Computed values

cubic IrAl [Pm-3m], free-standing 2.96 nm thick (110) film, 14-atomic-layer film with current flowing along [1-10] at 300 K
functional: PBEsol on rescaled r²SCAN geometries
remark: not checked against measurements
conductance per unit width in the ballistic limit: 10.6 G₀/nm
ballistic conductance per unit area: 0.279 ×10¹⁵ S/m²
(G_bal/A)/(G_bal/A)_bulk: 0.868
conductivity ratio σ/σ_bulk assuming equal, constant relaxation times: 0.682

β-gallium oxide, C_O-N_O complex, most favourable atomic arrangement for each defect charge
functional: DD-r²SCAN
remark: its two charges lie on unlike sites or axes; not checked against measurements
transition level ε(+/-) measured from the VBM: 3.41 eV
linear pressure coefficient of ε(+1/-1) − E_VBM: 0 meV/GPa
pressure coefficient of EC − ε(+1/-1): 45 meV/GPa

α-Al2O3 [R-3c], N on O's site next to a vacancy of Al, charge -3, spin 1/2, about C1 symmetry, nucleus: Al with 5 O at 1.85 to 2.00 Å and 1 N at 1.89 Å, 1.89 Å from the atom with the most spin
functional: r²SCAN on HSE06 geometries
remark: the isotropic part lacks core polarization
isotropic ²⁷Al HFCC: -30.3 MHz
axial hyperfine coupling constant b of ²⁷Al with A∥ = a + 2b: 0.47 MHz

amorphous indium zinc oxide with an atomic In:Zn ratio of 1:2, In atom (neighbours O at 2.13, 2.14, 2.16, 2.24, 2.28 and 2.29 Å; nearest metal Zn at 3.02 Å; 4.77 Å from the defect) at interstitial H (charge 0; as H on metal; nearest metals Zn at 1.7 Å, Zn at 1.8 Å, Zn at 2.5 Å, Zn at 3.1 Å and In at 3.3 Å)
functional: HSE06 on r²SCAN geometries
remark: a learned potential made the glass; the structure isn't a minimum in HSE06; this form is never the stable one in HSE06
s-channel spin population in the atom's projector augmented-wave sphere: -0.002 electrons
np↑ − np↓ within the atomic PAW sphere: -0.001 electrons
d component of the site-projected spin magnetisation (PAW sphere): 0.002 electrons

amorphous 1:1:4 indium-gallium-zinc oxide, Zn atom (bonded to 4 O; 3.80 Å from the defect) at an O vacancy holding one H (charge -1; as H on metal; the missing O was bonded to 1 In, 1 Ga and 2 Zn; nearest metals Zn at 1.6 Å, In at 1.6 Å, Zn at 2.1 Å, Zn at 2.4 Å and Ga at 2.9 Å)
functional: r2SCAN
remark: not checked against measurements; a learned potential made the glass; it may ionize in a larger cell; metals trap two of the electrons, and in HSE06 such forms are almost never as stable as charge +1; without the cell's charged background, about 0.2 eV higher per unit of positive charge; with the core hole its sign may differ
initial-state contribution to the Zn 1s binding energy shift from the average over Zn atoms in the defect-free film: 0.15 eV
initial-state Zn 1s core-level shift (CLS) from the same atom's binding energy in the pristine structure: 0.15 eV

amorphous 1:4:1 indium-gallium-zinc oxide, O atom (neighbours Ga at 1.85 Å (which has 5 O), Ga at 2.03 Å (4 O), Zn at 2.04 Å (5 O), In at 2.15 Å (6 O); 2.8 Å from the defect) at an O vacancy (charge +1; the missing O was bonded to 2 Ga; nearest metals Ga at 1.9 Å, Ga at 2.4 Å, Zn at 2.7 Å, Ga at 2.9 Å and Zn at 3.0 Å)
functional: HSE06 on r²SCAN geometries
remark: a learned potential made the glass; this form is never the stable one in HSE06
s-channel spin population in the atom's projector augmented-wave sphere: 0.009 electrons
np↑ − np↓ within the atomic PAW sphere: 0.044 electrons

reaction Ni(Cp)* → Ni(cyclo[CCHCHCHCH])* + H* on Ni/Si-terminated NiSi(111)
functional: optB88-vdW//rev-vdW-DF2
remark: this method puts whole depositions too far uphill
ΔEr (each adsorbed species calculated separately): -0.12 eV

Pca2₁ HfO2 with 9.38% Cd on cation sites, compensated by vacancies on 4.69% of O sites, zero external stress, random alloy modelled by one Hf29Cd3O61 SQS
functional: r²SCAN+rVV10
V per cation: 33.36 Å³
average polar distortion amplitude per anion, measured from the fluorite positions: 0.244 Å